Ti3Te4 (C2/m) by r²SCAN => density 6.09 g/cm³, energy above competing phases -27 meV/atom, cohesive energy 4.17 eV/atom, states at Fermi level 0.63 per eV per atom
Sr8Al11MoO24Se2 (P1) by r²SCAN (remark: the magnetic order is undecided) => net magnetic moment 0.07 μB/atom
AlTeBr (Pnnm) by r²SCAN+rVV10 => density 4.09 g/cm³, energy above competing phases -24 meV/atom, cohesive energy 3.45 eV/atom
Ti3SnO (Pm-3m) by r²SCAN => volume 14.9 Å³/atom
alpha-Bi2O2(SeO3) by HSE06 => theoretical least direct gap 4.06 eV, theoretical band gap with spin-orbit coupling 3.70 eV
ZnIn3AsSe4 (P1) by G0W0 with spin-orbit coupling => theoretical band gap 1.80 eV
orthorhombic Ba2SiO4 (Pnma), (001) surface by r²SCAN => semilocal electron affinity -1.06 eV, semilocal ionisation energy 4.34 eV
MnCo4Ge6 (I-42m) by the RPA on the rivals' mixture (on r²SCAN's orbitals) => energy above the rivals' mixture by the RPA 5 meV per atom
CaCrF6 (R-3) by r²SCAN+U => formation energy -3.27 eV/atom
NiC6ON2H4Cl2 (P2/c) by r²SCAN+rVV10 => shear modulus 12 GPa, Young's modulus 31 GPa
Nb5In2 (I4/mmm) by r²SCAN => volume 19.4 Å³/atom
Ce3O2Se3(001) (I4/mmm) by r²SCAN => adsorption energy of whole H2 in r2SCAN -0.07 eV